Simulation summary

1. Ga4Co4CaSr in #22, (1,1) superlattice: GGA-PBEsol formation energy from the elements -0.24 eV per atom
2. NaAgCdS2 in P3m1: r2SCAN meta-GGA formation energy from the elements -0.75 eV per atom
3. D03 Fe3Ge: DFT-LDA (remark: doubtful: it includes the strain energy of another functional's geometry) formation energy from the elements -0.18 eV per atom
4. Ag2BaSbAs in #123, (2,2) superlattice: r2SCAN meta-GGA formation energy from the elements -0.57 eV per atom
5. Ag2SnAsP in P2/m, 1 + 1 superlattice: r2SCAN meta-GGA formation energy from the elements 0.13 eV per atom
6. ZnAuPt2Sr2Ba2 in #187, (2,2) superlattice: HSE06 hybrid DFT (remark: doubtful: it includes the strain energy of another functional's geometry) formation energy from the elements -0.63 eV per atom
7. MoV2Ti in #71: PET-OMat-S (machine-learned potential) formation energy from the elements -0.04 eV per atom
8. Cu2Pd3 in #166: GGA-PBEsol formation energy from the elements -0.02 eV per atom
9. Sr2Mg2BiSb in I4mm, 1 + 1 superlattice: PBEsol+D3 (remark: doubtful: it includes the strain energy of another functional's geometry) formation energy from the elements -0.78 eV per atom
10. Zr8TeSe2S in #8, (1,1) superlattice: optPBE-vdW (remark: doubtful: it includes the strain energy of another functional's geometry) formation energy from the elements -0.84 eV per atom
11. Cu2Co8NbTa in #115, (2,2) superlattice: GGA-PBEsol formation energy from the elements -0.09 eV per atom
12. Cu2TlInSe4 in P2221, 2 + 2 superlattice: GGA-PBEsol formation energy from the elements -0.30 eV per atom
13. NaPoSeS in #119, (1,1) superlattice: PET-MAD-S 1.6 (machine-learned potential) formation energy from the elements -0.61 eV per atom
14. Ni3Pd4Mn in #139: GGA-PBEsol formation energy from the elements -0.04 eV per atom
15. NbCuNi in Imma, 1 + 1 superlattice: DFT-LDA (remark: doubtful: it includes the strain energy of another functional's geometry) formation energy from the elements -0.04 eV per atom
16. IrCeSi in #109: HSE06 hybrid DFT formation energy from the elements -1.06 eV per atom